rhombohedral Bi3InSe3Te3 (No. 160)
functional: PET-OMat-S+D3(BJ) (machine-learned potential)
bulk modulus: 37 GPa

hexagonal WGa2 (No. 194)
functional: MACE-MPA-0 (machine-learned potential)
bulk modulus: 134 GPa

rock-salt indium(II) selenide
functional: r2SCAN
bulk modulus: 58 GPa
lab value: bulk modulus 51.2 GPa (rock-salt, high-pressure phase, extrapolated to zero pressure, powder XRD)

tetragonal Na2CaNI (No. 123)
functional: PET-OMat-S (machine-learned potential)
bulk modulus: 32 GPa

rhombohedral Mn2Ni4ZnSi (No. 166)
functional: SevenNet-l3i5 (machine-learned potential)
bulk modulus: 146 GPa

triclinic Ca2MgH4Bi2O10 (No. 2)
functional: MACE-MPA-0 (machine-learned potential)
bulk modulus: 54 GPa

rhombohedral RbLiTaNbO6 (No. 146), at the lattice parameters of KLiTaNbO6
functional: PBEsol
bulk modulus: 74 GPa

monoclinic WNbAl6 (No. 12)
functional: PET-OMat-S (machine-learned potential)
bulk modulus: 133 GPa

monoclinic Ba4SbNbS8 (No. 12)
functional: SevenNet-l3i5 (machine-learned potential)
bulk modulus: 41 GPa

rock-salt titanium(IV) carbide
functional: PET-OMAD-S (machine-learned potential)
bulk modulus: 277 GPa
lab value: bulk modulus 241 GPa (single crystal, 298 K)

cubic ThNi2 (No. 227)
functional: r2SCAN
bulk modulus: 140 GPa

D022 titanium trialuminide (No. 139)
functional: PET-MAD-S 1.6 (machine-learned potential)
bulk modulus: 98 GPa
lab value: bulk modulus 105.6 GPa (tI8, polycrystal, average of single-crystal constants)